Computed values

According to LDA, chalcopyrite MgSiP₂ has an average electron effective mass of 0.34 m₀. According to PBEsol, Ba₃HfTi₂O₉ (Pmm2, No. 25) (+0.8% strain applied along the [010] axis) has an average electron effective mass of 0.73 m₀. According to optB88-vdW, ordered ZnS₀.₆Se₀.₄ (R3m, No. 160) ([0001], [11̄00] shear strain component = +4.5%) has an average electron effective mass of 0.14 m₀. At the GLLB-SC level, BaCaMg₄P₄ (P2/m, No. 10) shows an average electron effective mass of 0.41 m₀. At the PBEsol level, Mg₂GeSiN₄ (P2₁, No. 4) ((010) biaxial strain, ε = +0.5%) shows an average electron effective mass of 0.30 m₀. According to rev-vdW-DF2, PbZrO₃ (P4mm, No. 99) has an average electron effective mass of 0.33 m₀. At the PBEsol+D3(BJ) level, ZnInAlO4 (Imma) (-4.5% uniaxial strain along [010], other dimensions held) shows an average electron effective mass of 0.27 m₀. According to LDA, trigonal Se (under biaxial strain of +3% in the (0001) plane, other dimensions fixed) (remark: doubtful: it relaxed to a cell whose proportions differ from the given one's by over 8%) has an average electron effective mass of 0.08 m₀. At the r2SCAN level, otavite (CdCO₃) (R3̄c, No. 167) (under biaxial strain of +1.5% in the (101̄0) plane, other dimensions fixed) shows an average electron effective mass of 0.56 m₀. At the PBE level, high quartz (SiO₂) ((0001) biaxial strain, ε = -1.2%) (remark: doubtful: the differences between the cells may be largely numerical noise or rounding) shows an average electron effective mass of 0.53 m₀. As measured, SiO2 (amorphous) has an electron mass of 0.5 m_e (film, tunnelling effective mass, thermally grown thin oxide, Fowler-Nordheim tunnelling). According to PBE, MgLu2O4 (I4/mmm) has an average electron effective mass of 0.33 m₀. At the vdW-DF-C09 level, ScY₂Al₃N₆ (P3m1, No. 156) (remark: doubtful) shows an average electron effective mass of 1.18 m₀.